Calculated properties

Co(CO)$_3$(NO) on bare NiSi(010), Miller indices referred to the Pnma cell with b as the short axis (molecularly adsorbed at 0.89 per nm²) was studied in r2SCAN+rVV10 (remark: partly dissociated, with a bond stretched by over 18%; the thin slab distorts; the surface is metastable, as it has a lower form; a bond of the surface opens), where its total Bader charge summed over the adsorbate atoms, net of nuclear charge equals -1.95 e and its adsorbate-induced work-function shift, Δφ equals 0.34 eV. Within r2SCAN+rVV10, AlMe2Cl adsorbed on bare anatase TiO2(101) (molecularly adsorbed at 0.86 per nm²) (remark: not checked against measurements) is found to have an adsorption energy referenced to ½ [Me2AlCl]2 of -1.41 eV. Within r2SCAN+rVV10, a cluster of 6 Ir atoms on the bare GaN(10$\bar{1}$0) surface (remark: this method missed its lab check; reactions weren't searched for, so a lower one may exist) is found to have a relative energy of the surface-bond-cleaving geometry versus the lowest-lying intact geometry of -0.46 eV. Within GGA-PBEsol, the band of the torsion of OH bonded to Si (one mode per cell) at the reacting site before the step O-H* + SiMe2(NMe2)2 → O-SiMe(NMe2)2* + CH4 on amorphous SiO$_2$ with 4.1 OH/nm² (1.5 nm² supercell) (remark: not checked against measurements; one small patch, and a learned potential made the glass; less sure, as it couples to atoms that were held; rough, from few k-points) is found to have an IR band intensity per simulation cell (sum over both field directions parallel to the surface) of 6.9 km/mol. [Ir(H$_2$O)$_6$]³⁺(aq) (singlet state, octahedral geometry) was studied in ωB97M-V/SMD//B3LYP-D4 with no outer waters, where its energy of the highest occupied molecular orbital equals -10.728 eV, its LUMO energy (may be a diffuse state) equals 0.213 eV, its solvation free energy (continuum model) equals -2016.6 kJ mol⁻¹ and its electric dipole moment μ (centre-of-mass origin) equals 6.64 D. Ga replacing Be (Ga$_{\mathrm{Be}}$) in wurtzite BeO (direction-averaged, defect charge +1, carrier-phonon scattering not included) was studied in HSE06 (partly with r2SCAN force constants) + T-matrix and Boltzmann transport (remark: the same calculation in r2SCAN missed its lab check on dopants that give free carriers; the defect's scattering is probably a little low), where its 300 K lattice thermal conductivity at a defect density of 1E17 cm-3 equals 382 W/(m K), its 300 K lattice thermal conductivity at a defect density of 1E18 cm-3 equals 376 W/(m K), its lattice thermal conductivity (LTC) with 1 × 10^19 defects/cm^3 at room temperature equals 332 W/(m K), its lattice thermal conductivity (LTC) with 1 × 10^20 defects/cm^3 at room temperature equals 183 W/(m K) and its phononic thermal conductivity at room temperature with 1 × 10²¹ defects per cubic centimetre equals 50.3 W/(m K). Within r2SCAN+rVV10, the reaction Mo(NtBu)2(NMe2)2 → Mo(NtBu)2(NMe2)* + NMe2* (Mo(NtBu)2(NMe2)2 = bis(tert-butylimido)bis(dimethylamido)molybdenum) on bare Pt(111) (1.07 nm² cell) (remark: not checked against measurements; its electronic state is in doubt) is found to have a reaction energy before product desorption, relative to the separated reactants, with the surface annealed of -4.05 eV. The band of the symmetric B-H stretch of BH3 bonded to Si (one mode per cell) at the reacting site after the step B2H6(g) → BH3* + BH3(g) (at an adatom and the nearest rest atom (bare Si and bare Si)) on clean Si(111)-2×2 with adatoms (1.5 nm² supercell) was studied in rev-vdW-DF2 (remark: the product may have lower forms), where its harmonic normal-mode frequency equals 2325 1/cm. the dissociative attachment process e + GaF(OH) → F⁻ + Ga(OH) in the gas phase was studied in PBE0-D3(BJ)//ωB97X-D3(BJ) (remark: not checked against measurements), where its 0 K thermochemical threshold energy equals -0.04 eV. A Zn atom (bonded to 3 O; 2.84 Å from the defect) at interstitial H (charge +1; as a hydroxyl; nearest metals In at 2.6 Å, Ga at 2.7 Å, Zn at 2.7 Å, Zn at 2.8 Å and Ga at 3.0 Å) in am-InGaZnO$_4$ was studied in r²SCAN (remark: not checked against measurements; a learned potential made the glass; without the cell's charged background, about 0.2 eV higher per unit of positive charge; with the core hole its sign may differ), where its initial-state Zn 1s core-level binding energy shift relative to the Zn average in the defect-free film equals 0.66 eV and its Zn 1s binding energy shift in the initial-state approximation, relative to the same atom without the defect equals -0.15 eV. Within r²SCAN, wurtzite Al0.75Sc0.25N with Si on 8.33% of the cation sites and C on 8.33% of the anion sites (stress-free, one quasi-random Al32Sc12Si4C4N44 cell) (remark: not checked against measurements) is found to have a unit-cell edge length a of 3.227 Å and a c-axis lattice parameter of 4.991 Å. Within ωB97M-V//ωB97X-D3(BJ), the gas-phase ion-pair formation e⁻ + ZrCl2(NMe2) → ZrCl(NMe2)⁺ + Cl⁻ + e⁻ (remark: not checked against measurements) is found to have a 0 K thermochemical threshold energy of 8.03 eV. The interstitial-substitutional O-S pair (S on the Cu site) in Cu in Fm$\bar{3}$m (108-site cell, 2.64 Å separation, no common host neighbours, O with 5 Cu neighbours) was studied in r²SCAN (remark: not checked against measurements), where its binding energy of the complex (positive if association is favoured) equals 0.229 eV. the gas-phase abstraction Ru(cymene)(chd) + H → Ru(cyclo[C(CH(CH3)2)CHCHC(CH2)CHCH])(chd) + H2 (chd: 1,3-cyclohexadiene, cymene: p-cymene) was studied in ωB97X-D3(BJ), where its ΔS$_r$(T = 298 K, P = 1 bar) equals 18.1 J/(mol K) and its ΔZPE_rxn equals -9.5 kJ mol⁻¹. dissociative electron capture by Cu(NH$_2$)$_2$ in the gas phase giving Cu(NH$_2$) + NH$_2$⁻ was studied in r2SCAN-D4//ωB97X-D3(BJ) (remark: not checked against measurements; the double hybrid and the other functionals disagree), where its 0 K thermochemical threshold energy equals 2.59 eV. Within PW6B95-D3(BJ)//ωB97X-D3(BJ), the gas-phase conversion of MoOF$_4$ to MoO(NH$_2$NH)F$_3$ via protonolysis by N$_2$H$_4$ with release of HF (remark: the same calculation in ωB97M-V missed its lab check on activation energies) is found to have an enthalpy of the singlet transition state relative to the separated reactants at 298 K of -10.2 kJ mol⁻¹.